DFT results

DFT-PBEsol run on monoclinic scandium aluminate (ScAlO₃) in Cm finished: mean distance from Sc to its 4 nearest neighbours = 2.004 Å